CsRbCa2Sb2 (cesium rubidium calcium antimonide) (space group No. 99), keeping the CsRbCa2Bi2 lattice; vdW-DF3-opt1; me* 0.21 mₑ
LiVSe2 (space group R3m), +0.75% biaxial strain in the (0001) plane; HSE06; strain component in the direction normal to (0001) -0.378 %
intermetallic Rh2CoAl3 (space group No. 123); r2SCAN+SOC; magnetization M 0.08 μB/atom
MnMoAs2 (space group Pmn21), spins 90° spiral; PBEsol; theoretical VBM–CBM gap 0.00 eV
Na2BaSrB2O6 (space group No. 8), (100) in-plane biaxial strain of +2%; r2SCAN (remark: doubtful: two programs disagree under PBEsol); directional harmonic mean hole mass ⟨1/mh*⟩⁻¹ 2.508 mₑ
CH2ClI (space group No. 33), at a pressure of 2 GPa; DD-RSH-CAM; theoretical VBM–CBM gap 5.35 eV
Ag2PdSe2 (silver palladium selenide) (space group No. 71); PET-OMAD-S (machine-learned potential) (remark: without LO-TO splitting); top zone-centre optical mode 208 cm^-1
intermetallic LaPdCuCd (space group No. 160), keeping the LaPdCuZn lattice; HSE06; near-Fermi-level density of states (DOS, window half-width ≈ 0.2 eV) 0.455 states/eV per atom; mean Fermi speed 6.044 10⁵ m/s